First-principles data

At the rev-vdW-DF2 level, VCdI4 in C2/m shows a formation energy of -0.80 eV per atom.

According to HSE, tetragonal Y2AsBi in P4/mmm (keeping the Y2AsSb lattice) has a calculated band gap of 0.00 eV.

According to SOGGA, tetragonal Co4PdSi5 in P4/m has a density of states within about 0.2 eV of the Fermi level of 0.596 states/eV per atom, a spin polarisation near the Fermi level of -0.78 % and a largest spin moment on one atom of 0.240 μB.

According to HSE, monoclinic Al2Ga3N3As2 in C2 (-1.5% (001) biaxial strain) has a calculated band gap of 1.80 eV.